At the r2SCAN+SOC level, orthorhombic RuB2 shows a density of states within about 0.2 eV of the Fermi level of 0.192 states/eV per atom.

At the HSE06 level, MgZn3Sn2SO7 (space group Cm) (near pair) (remark: doubtful: the cells may differ in a second way, such as a distortion that only some of them made, so their differences needn't come from the stated change) shows a calculated widest gap near the Fermi level of 2.529 eV and a calculated gap between filled and empty levels of 2.529 eV.

At the r2SCAN+SOC level, SrZnGa(11-20) (space group P63/mmc) (film 9.1 angstroms in thickness) shows a work function of 3.38 eV.

At the PBEsol level, a neutral H interstitial in Rb2KCoH6 (space group Fm-3m) (40-atom cell, from the pure elements) shows a defect formation energy of 1.07 eV.